Task: estimate the HSE12 result for KLi$_{2}$Sb [No. 225].
Answer: lowest optical-branch frequency at the BZ center (negative for an imaginary mode) 125.2 cm-1

Task: estimate the LC-ωPBE result for YTlSSe [No. 187] (under uniaxial strain of -3.6% in the [0001] direction).
Answer: lowest optical-branch frequency at the BZ center (negative for an imaginary mode) 37.43 cm-1

Q: What does HSE06 give for CsY$_{2}$TlTe$_{4}$ [No. 187]?
A: The lowest optical-branch frequency at the BZ center (negative for an imaginary mode) is 28.84 cm-1.

Task: estimate the MACE-MPA-0 (machine-learned potential) result for Ti6HfAl [P-6m2].
Answer: lowest optical-branch frequency at the BZ center (negative for an imaginary mode) 86.73 cm-1

Task: estimate the PBEsol result for GaAl5N4P2 [P3m1] (at 1.5 GPa).
Answer: lowest optical-branch frequency at the BZ center (negative for an imaginary mode) 58.96 cm-1

Q: What does MACE-MPA-0 (machine-learned potential) give for Al$_{2}$In$_{2}$N$_{2}$PAs [No. 25] (ε$_{biax}$ = -1% in the (100) plane) (remark: doubtful: it relaxed to a cell whose proportions differ from the given one's by over 8%)?
A: The lowest optical-branch frequency at the BZ center (negative for an imaginary mode) is 68.17 cm-1.

Q: What does PET-OMAD-S+D3(BJ) (machine-learned potential) give for Mg$_{2}$SCl$_{2}$ [No. 164]?
A: The lowest optical-branch frequency at the BZ center (negative for an imaginary mode) is 105.2 cm-1, the direction-averaged lattice contribution to the thermal conductivity at 300 K is 6.814 W/(m K), the lattice thermal conductivity perpendicular to the c axis at 300 K is 9.387 W/(m K), the lattice thermal conductivity in the c direction at 300 K is 1.670 W/(m K) and the average lattice thermal conductivity of the isotopically pure crystal at 300 K is 6.986 W/(m K).

Q: What does PET-OMat-S+D3(BJ) (machine-learned potential) give for 1T-SnSe2 [P-3m1] (+4.5% shear strain between [11-20] and [1-100])?
A: The lowest optical-branch frequency at the BZ center (negative for an imaginary mode) is 118.7 cm-1.

Task: estimate the PBEsol result for SrAl$_{2}$O$_{4}$ [No. 11].
Answer: lowest optical-branch frequency at the BZ center (negative for an imaginary mode) 121.2 cm-1, direction-averaged optical dielectric constant 3.352 and directionally averaged long-wavelength refractive index 1.831
Measurements on SrAl2O4 (P21) find a refractive index of 1.663 (at 589 nm, greatest principal value).

Task: estimate the PBEsol result for Sr$_{2}$CdBi$_{2}$ [No. 36].
Answer: lowest optical-branch frequency at the BZ center (negative for an imaginary mode) 38.81 cm-1

Task: estimate the MACE-MPA-0 (machine-learned potential) result for Ca$_{5}$VO$_{6}$ [No. 12] (under uniaxial strain of -1% in the [010] direction) (remark: not the ground state).
Answer: lowest optical-branch frequency at the BZ center (negative for an imaginary mode) 177.1 cm-1

Task: estimate the HSE06 result for Ga$_{3}$Al$_{2}$P$_{2}$Sb$_{3}$ [No. 160].
Answer: lowest optical-branch frequency at the BZ center (negative for an imaginary mode) 38.78 cm-1